compound & symmetry & system & method & remark & ΔEf [eV] \\
\hline
RuO2 & P42/mnm, #136 & neutral C in an interstitial position (C_{i}), 24-atom host supercell, Ru-rich regime & vdW-DF-cx & doubtful: it includes the strain energy of another functional's geometry & 3.15 \\